Simulation summary

[HSE06 on r2SCAN geometries] InGaZnO4 in the amorphous state, O atom (bonded to 1 Ga and 2 Zn; 3.12 Å from the defect) at an O vacancy (charge 0; the missing O was bonded to 1 Ga and 2 Zn; nearest metals Zn at 1.6 Å, Ga at 1.7 Å, Zn at 1.8 Å, Zn at 2.7 Å and Zn at 3.3 Å) (remark: such values missed their lab check; a learned potential made the glass): oxygen-17 quadrupolar coupling C_Q = 4.83 MHz
[r²SCAN] amorphous 2:1:2 indium-gallium-zinc oxide, O atom (bonded to 2 In, 1 Ga and 1 Zn at 1.99 to 2.29 Å), undefected host, quenched structure no. 1 (remark: such values missed their lab check; a learned potential made the glass): oxygen-17 quadrupolar coupling C_Q = 1.66 MHz, asymmetry parameter η of the electric field gradient tensor = 0.54
[r²SCAN] amorphous 3:1:2 indium-gallium-zinc oxide, O atom (bonded to 2 Ga and 1 Zn; 3.15 Å from the defect) at an O vacancy (charge +2; the missing O was bonded to 2 In and 2 Zn; nearest metals Zn at 2.1 Å, In at 2.4 Å, In at 2.5 Å, Zn at 2.5 Å and In at 3.2 Å) (remark: such values missed their lab check; a learned potential made the glass): oxygen-17 quadrupolar coupling C_Q = 4.15 MHz, asymmetry parameter η of the electric field gradient tensor = 0.30
[LAK on r2SCAN geometries] amorphous 4:2:3 indium-gallium-zinc oxide, O atom (bonded to 3 In; 2.98 Å from the defect) at an O vacancy (charge 0; the missing O was bonded to 2 In and 1 Ga; nearest metals Ga at 1.6 Å, In at 1.8 Å, In at 1.9 Å, In at 3.1 Å and Ga at 3.3 Å) (remark: such values missed their lab check; a learned potential made the glass): oxygen-17 quadrupolar coupling C_Q = 4.11 MHz
[HSE06 on r2SCAN geometries] amorphous 2:1:1 indium-gallium-zinc oxide, O atom (bonded to 3 In at 2.09 to 2.14 Å), undefected host, quenched structure no. 3 (remark: such values missed their lab check; a learned potential made the glass): oxygen-17 quadrupolar coupling C_Q = 3.79 MHz
[r²SCAN] amorphous In-Ga-Zn oxide (In:Ga:Zn = 1:3:2), O atom (bonded to 2 Ga and 1 Zn at 1.81 to 2.02 Å), defect-free, quenched sample 4 (remark: such values missed their lab check; a learned potential made the glass): oxygen-17 quadrupolar coupling C_Q = 5.56 MHz, asymmetry parameter η of the electric field gradient tensor = 0.10